DFT results

compound  case  method  remark  result
2-atom iron nucleus on the clean TaC(100) surface  lowest flat-lying form  r2SCAN+rVV10  -  minimum Fe–Fe distance within the cluster 2.51 angstrom; nearest-neighbour distance to surface C 1.86 angstrom; total Bader charge of the cluster 0.26 e; net spin magnetisation of the cluster by Hirshfeld partitioning 6.4 μB; cluster–support adhesion energy, E_adh (gas-phase cluster fixed in the adsorbed geometry as reference, positive for binding) 5.43 eV
a 5-atom Fe cluster on bare CoSi2(111), ending in a Si-Co-Si trilayer  lowest flat-lying form  r2SCAN+rVV10  the flat form isn't level  minimum Fe–Fe distance within the cluster 2.38 angstrom; nearest-neighbour distance to surface Si 2.28 angstrom; total Bader charge of the cluster 0.83 e; net spin magnetisation of the cluster by Hirshfeld partitioning 13.1 μB; cluster–support adhesion energy, E_adh (gas-phase cluster fixed in the adsorbed geometry as reference, positive for binding) 17.02 eV